When aniline adsorbed on Pt(111), with a quarter layer of O in fcc hollows (2×2) (coverage 0.94 per nm², intact) is calculated with rev-vdW-DF2 (remark: a bond of the surface opens), the shortest bond from adsorbate C to surface Pt is 2.07 Å.